Calculated properties

Task: estimate the HSE06 result for CsNa2HgF6 (C2/m).
Answer: maximum absolute local magnetic moment on Hg (atomic-sphere integration) 0.36 μB and maximum absolute local magnetic moment on F (atomic-sphere integration) 0.17 μB

Q: What does HSE06 give for triclinic Na6MnF12 (P-1)?
A: The maximum absolute local magnetic moment on Mn (atomic-sphere integration) is 2.54 μB and the maximum absolute local magnetic moment on F (atomic-sphere integration) is 0.48 μB.

Q: What does HSE06 give for monoclinic Tl2CuUBr8 (P2/m)?
A: The maximum absolute local magnetic moment on U (atomic-sphere integration) is 1.22 μB.

Task: estimate the HSE06 result for orthorhombic Ba2MoO4 (Immm).
Answer: maximum absolute local magnetic moment on Mo (atomic-sphere integration) 0.98 μB

Q: What does HSE06 give for KFeSiO4 (P63)?
A: The maximum absolute local magnetic moment on Fe (atomic-sphere integration) is 3.84 μB and the maximum absolute local magnetic moment on O (atomic-sphere integration) is 0.13 μB.

Q: What does HSE06 give for monoclinic LiPt(SO4)2 (C2/m)?
A: The maximum absolute local magnetic moment on Pt (atomic-sphere integration) is 0.57 μB.

Task: estimate the HSE06 result for Zn2Mn9O13 (P-1).
Answer: maximum absolute local magnetic moment on Mn (atomic-sphere integration) 4.07 μB

Q: What does HSE06 give for monoclinic InMoO4 (C2/c)?
A: The maximum absolute local magnetic moment on Mo (atomic-sphere integration) is 0.48 μB.

Task: estimate the HSE06 result for monoclinic RbHgF4 (C2/c).
Answer: maximum absolute local magnetic moment on Hg (atomic-sphere integration) 0.35 μB and maximum absolute local magnetic moment on F (atomic-sphere integration) 0.17 μB

Task: estimate the HSE06 result for rhombohedral Ca2MnPuO6 (R-3).
Answer: maximum absolute local magnetic moment on Pu (atomic-sphere integration) 3.53 μB and maximum absolute local magnetic moment on Mn (atomic-sphere integration) 2.76 μB

Task: estimate the HSE06 result for trigonal InV2Cl6 (P-31m).
Answer: maximum absolute local magnetic moment on V (atomic-sphere integration) 2.42 μB and maximum absolute local magnetic moment on In (atomic-sphere integration) 0.29 μB

Task: estimate the HSE06 result for orthorhombic Mn6OF11 (Amm2).
Answer: maximum absolute local magnetic moment on Mn (atomic-sphere integration) 4.25 μB and maximum absolute local magnetic moment on O (atomic-sphere integration) 0.15 μB

Task: estimate the HSE06 result for monoclinic Ba3Fe2Ta6O21 (C2/c).
Answer: maximum absolute local magnetic moment on Fe (atomic-sphere integration) 3.98 μB and maximum absolute local magnetic moment on O (atomic-sphere integration) 0.11 μB

Task: estimate the HSE06 result for FeH2Cl2 (Cccm).
Answer: maximum absolute local magnetic moment on Fe (atomic-sphere integration) 3.50 μB

Task: estimate the HSE06 result for monoclinic Rb3Ca2UO6 (C2/m).
Answer: maximum absolute local magnetic moment on U (atomic-sphere integration) 0.89 μB

Q: What does HSE06 give for rhombohedral Li2CaMnI6 (R3)?
A: The maximum absolute local magnetic moment on Mn (atomic-sphere integration) is 4.63 μB.